Calculated properties

Within r2SCAN, Sr$_{2}$Pd$_{3}$PtZn$_{4}$ [P$\bar{4}$m2, #115] is found to have a field gradient Vzz (Sr) of 0.87 ×10²¹ V/m², a field gradient's asymmetry (Sr) of 0.12, a quadrupole coupling size (Sr) of 6.40 MHz and a highest NQR line (Sr) of 1.07 MHz.
Rb$_{3}$LiNp$_{2}$Se$_{6}$ [C2/m, #12] was studied in r²SCAN+rVV10, where its field gradient Vzz (Li) equals 0.026 ×10²¹ V/m², its field gradient's asymmetry (Li) equals 0.43, its quadrupole coupling size (Li) equals 0.025 MHz and its highest NQR line (Li) equals 0.013 MHz.
Within r2SCAN, Sb2O(SO4)(TeO3) [P-1] is found to have a field gradient Vzz (Te) of -46.4 ×10²¹ V/m², a field gradient's asymmetry (Te) of 0.21, a field gradient Vzz (S) of 2.30 ×10²¹ V/m², a field gradient's asymmetry (S) of 0.86, a quadrupole coupling size (S) of 3.86 MHz and a highest NQR line (S) of 2.15 MHz.
YAuSnSe$_{3}$ [Pnma, #62] was studied in r²SCAN+rVV10, where its field gradient Vzz (Y) equals 4.79 ×10²¹ V/m², its field gradient's asymmetry (Y) equals 0.01, its field gradient Vzz (Sn) equals 9.55 ×10²¹ V/m² and its field gradient's asymmetry (Sn) equals 0.88.
Within r²SCAN+rVV10, C13H20Br2N4Ni [P-1] is found to have a field gradient Vzz (Ni) of -5.15 ×10²¹ V/m², a field gradient's asymmetry (Ni) of 0.42, a quadrupole coupling size (Ni) of 20.2 MHz and a highest NQR line (Ni) of 10.4 MHz.
Ba2PbAsP [P21/m] was studied in r²SCAN+rVV10, where its field gradient Vzz (Pb) equals -33.5 ×10²¹ V/m², its field gradient's asymmetry (Pb) equals 0.14, its field gradient Vzz (As) equals -12.2 ×10²¹ V/m², its field gradient's asymmetry (As) equals 0.33, its quadrupole coupling size (As) equals 91.7 MHz and its highest NQR line (As) equals 46.7 MHz.
Ag$_{2}$Zn$_{4}$Al [R$\bar{3}$m, #166] was studied in r2SCAN, where its field gradient Vzz (Ag) equals 4.34 ×10²¹ V/m², its field gradient's asymmetry (Ag) equals 0.00, its field gradient Vzz (Al) equals 0.33 ×10²¹ V/m², its field gradient's asymmetry (Al) equals 0.00, its quadrupole coupling size (Al) equals 1.16 MHz and its highest NQR line (Al) equals 0.349 MHz.
Within r²SCAN+U, Sr$_{2}$YCu$_{2}$CoO$_{7}$ [Ima2, #46] is found to have a field gradient Vzz (Cu) of -6.73 ×10²¹ V/m², a field gradient's asymmetry (Cu) of 0.03, a quadrupole coupling size (Cu) of 35.8 MHz, a highest NQR line (Cu) of 17.9 MHz, a field gradient Vzz (Co) of -8.09 ×10²¹ V/m² and a field gradient's asymmetry (Co) of 0.58.
Ta$_{5}$GaAlSn [Fmmm, #69] was studied in r2SCAN, where its field gradient Vzz (Ga) equals 7.26 ×10²¹ V/m², its field gradient's asymmetry (Ga) equals 0.12, its quadrupole coupling size (Ga) equals 30.0 MHz, its highest NQR line (Ga) equals 15.0 MHz, its field gradient Vzz (Al) equals 0.52 ×10²¹ V/m² and its field gradient's asymmetry (Al) equals 0.80.
Within r2SCAN, Mn$_{2}$CuAl$_{3}$ [P4/mmm, #123] is found to have a field gradient Vzz (Mn) of 4.71 ×10²¹ V/m², a field gradient's asymmetry (Mn) of 0.00, a quadrupole coupling size (Mn) of 37.6 MHz, a highest NQR line (Mn) of 11.3 MHz, a field gradient Vzz (Cu) of 0.97 ×10²¹ V/m² and a field gradient's asymmetry (Cu) of 0.00.
Within r2SCAN, Zr$_{7}$Ta [Fm$\bar{3}$m, #225] is found to have a field gradient Vzz (Ta) of 0.00 ×10²¹ V/m².
TaOI$_{2}$ [C2/m, #12] was studied in r²SCAN+rVV10, where its field gradient Vzz (Ta) equals -62.8 ×10²¹ V/m², its field gradient's asymmetry (Ta) equals 0.20, its quadrupole coupling size (Ta) equals 4815 MHz, its highest NQR line (Ta) equals 1028 MHz, its field gradient Vzz (O) equals -1.79 ×10²¹ V/m² and its field gradient's asymmetry (O) equals 0.05.
Y$_{3}$Mg$_{3}$CuZnAl [P$\bar{6}$, #174] was studied in r2SCAN, where its field gradient Vzz (Y) equals 4.34 ×10²¹ V/m², its field gradient's asymmetry (Y) equals 0.74, its field gradient Vzz (Mg) equals -0.10 ×10²¹ V/m², its field gradient's asymmetry (Mg) equals 0.94, its quadrupole coupling size (Mg) equals 0.460 MHz and its highest NQR line (Mg) equals 0.123 MHz.
tetragonal Cu2HgSnTe4 [#121] was studied in r²SCAN+rVV10, where its field gradient Vzz (Te) equals 35.7 ×10²¹ V/m² and its field gradient's asymmetry (Te) equals 0.66.
CaPt$_{4}$P$_{6}$ [C2/c, #15] was studied in r2SCAN, where its field gradient Vzz (Ca) equals -1.58 ×10²¹ V/m², its field gradient's asymmetry (Ca) equals 0.44, its quadrupole coupling size (Ca) equals 1.56 MHz and its highest NQR line (Ca) equals 0.327 MHz.
TaZnGa$_{2}$ [P4/mmm, #123] was studied in r2SCAN, where its field gradient Vzz (Ta) equals 1.79 ×10²¹ V/m², its field gradient's asymmetry (Ta) equals 0.00, its quadrupole coupling size (Ta) equals 137 MHz, its highest NQR line (Ta) equals 29.4 MHz, its field gradient Vzz (Zn) equals 4.60 ×10²¹ V/m² and its field gradient's asymmetry (Zn) equals 0.00.